DFT results

Compound & Symmetry & Theory & Formation energy [eV/atom] \\
\hline
Ru₄Nb₃Ti & P4/mmm & r2SCAN & -0.39 \\